Simulation summary

When SnMn2Ti (Ama2, No. 40) is calculated with PW91 (remark: doubtful), the net magnetic moment μ is 0.75 μ_B/atom. When fcc Co (111) (12.0 Å thick layer) is calculated with PBE, the net magnetic moment μ is 1.65 μ_B/atom.